First-principles data

* gaseous SbCl3(NMe3)⁻, doublet, anion of: trichloro(trimethylamine)antimony: ωB97X-D3(BJ) vibrational zero-point energy 3.392 eV